[HSE06 on r²SCAN geometries] amorphous indium gallium zinc oxide with an atomic ratio of In:Ga:Zn = 3:2:1, Ga atom (bonded to 4 O; 3.24 Å from the defect) at an O vacancy (charge 0; the missing O was bonded to 1 In, 1 Ga and 1 Zn; nearest metals Zn at 1.6 Å, Ga at 1.6 Å, In at 2.2 Å, Ga at 3.2 Å and Ga at 3.7 Å) (remark: such values missed their lab check; a learned potential made the glass; the sign means little, as η is near 1): quadrupole coupling C_Q of ⁷¹Ga = 20.7 MHz
[r²SCAN+rVV10//rev-vdW-DF2] bond-breaking step MoO2I2* → MoO2I* + I* on silicon-precovered molybdenum (321), 5.4 Si nm⁻², surface cell area 1.11 nm² (remark: the same calculation in rev-vdW-DF2 missed its lab check on clean surfaces' barriers): energy of the transition state relative to the gas-phase reactant = -4.66 eV, energy of the transition state less that on the clean surface, both relative to the gas = 2.98 eV
[GGA-PBEsol] Fe3/H-Si(111), with one H on every top Si atom, lowest-energy motif found, surface reactions not excluded (remark: the same calculation in r2SCAN+rVV10 missed its lab check; an atom lies within the surface; the lowest form lies wholly beneath the top layer; it reacts with the surface, and a lower structure may well be missing): binding energy per atom against isolated adatoms (positive if bound) = 0.33 eV, energy per atom relative to the bulk metal = 0.98 eV, binding energy per atom against free atoms (positive if bound) = 4.68 eV
[HSE06 ΔSCF on r²SCAN geometries] wurtzite GaN, Be_i-P_N pair, charge +2, atom: Be with 3 N at 1.70 Å and 6 Ga at 2.27 to 2.59 Å, part of the defect (remark: such values missed their lab check, which had only other elements): core-level Be 1s binding-energy shift (relative to Be on Ga's site at charge -1) = 3.08 eV
[r²SCAN] IrAl in Pm-3m, Au migration by the vacancy mechanism, on Al's site, paired with a vacancy of Al: Bader charge of Au (at the transition state) = -0.20 e, magnetic moment of Au (at the transition state) = 0 μB, relaxation volume (at the transition state) = 7.6 Å³, shortest Au-Ir distance (at the transition state) = 2.46 Å
[r²SCAN] trigonal Nb2N in P-31m, Pd diffusion by exchange with a vacancy, occupying the Nb lattice site, associated with a missing Nb atom: Bader charge of Pd (at the transition state) = -0.41 e, magnetic moment of Pd (at the transition state) = 0 μB, relaxation volume (at the transition state) = -2.9 Å³, shortest Pd-N distance (at the transition state) = 2.13 Å, shortest Pd-Nb distance (at the transition state) = 2.74 Å
[r²SCAN on HSE06 geometries] 2H-AlN, V_N-Ge_Al pair, charge -1, spin 1/2, about Cs symmetry, nucleus: Al with 4 N at 1.86 to 1.90 Å, 5.27 Å from the atom with the most spin, mean of 2 alike (remark: this charge is never the stable one; rough, as it's sensitive to the k-mesh; the isotropic part lacks core polarization): isotropic ²⁷Al hyperfine coupling a = 17.2 MHz, axial ²⁷Al hyperfine coupling b (A∥ = a + 2b) = 1.62 MHz
[r²SCAN+rVV10//rev-vdW-DF2] the reaction Al(CH3)2* → Al(CH3)* + CH3* on Al/Rh-terminated RhAl(110) precovered with 9.9 Al per nm², 1.01 nm² cell (remark: this method puts whole depositions too far uphill): reaction energy (each species adsorbed separately) = -1.06 eV
[harmonic transition-state theory on RPBE//rev-vdW-DF2] reaction Zn(iPr-amd)(C2H5)* → Zn(iPr-amd)* + C2H5* on Cu(111), iPr-amd: N,N'-diisopropylacetamidinate (remark: the reactant is unbound in this method, so this means little): log10 of the forward rate constant in s⁻¹ (200 °C) = 7.2, log10 of the forward rate constant in s⁻¹ (300 °C) = 8.1, log10 of the forward rate constant in s⁻¹ (400 °C) = 8.8
[GGA-PBEsol] zincblende BeO with 25% Mg cation substitution, stress-free, Be36Mg12O48 SQS supercell, one configuration (remark: not checked against measurements): lattice constant a = 3.994 Å
[harmonic transition-state theory on optB88-vdW//rev-vdW-DF2] the reaction CH3OH* → CH2OH* + H* on Rh(211) precovered with 1.7 (MeCp) per nm², 1.78 nm² cell (remark: the same calculation in rev-vdW-DF2 missed its lab check on clean surfaces' barriers; the layer has a lower arrangement that the search missed): log10 of the forward rate constant in s⁻¹ (200 °C) = 6.2, log10 of the forward rate constant in s⁻¹ (300 °C) = 7.2, log10 of the forward rate constant in s⁻¹ (400 °C) = 7.9, log10 of the backward rate constant in s⁻¹ (300 °C, per site at unit coverages) = 4.6
[r²SCAN] Ti diffusion along the coincidence interface of Ru(0001) with Ta-terminated WC-type TaN(0001), 16:13 supercell match, relative rotation 13.9°, with the strain (2.2% and 2.2%) applied to TaN (remark: this method missed its lab check; an idealized interface): segregation energy from its most stable site in bulk Ru (negative if bound) = -0.21 eV